Simulation summary

Compound  System  Theory  Remark  Result
(110) surface of germanium with one F atop every top-layer Ge atom  etch step Cl2(g) → Cl (on a further Ge) + Cl (on the site's own Ge), with the surface's Ge-F and Ge-Ge parted, and Ge-F formed (the first reaction of Cl2 near the Ge-Ge back bond of (*Ge)GeF3; once the site has reacted with 2 F2), surface unit cell of 1.36 nm²  r2SCAN+rVV10  -  Cl-Cl distance at the transition state, a bond that the reaction breaks 2.27 angstrom; lower bound on the imaginary frequency of the transition state 282 cm-1
Al2O3 (amorphous, clean surface)  etch step Cl2(g) → Cl (on 1 Al) + Cl (on 1 O), with the surface's Al-O formed (Cl2 breaking its Cl-Cl bond), 1.11 nm² supercell  r2SCAN+rVV10  one patch of a glass that a learned potential made  TS bond distance of the Cl–Cl bond cleaved in the reaction 2.86 angstrom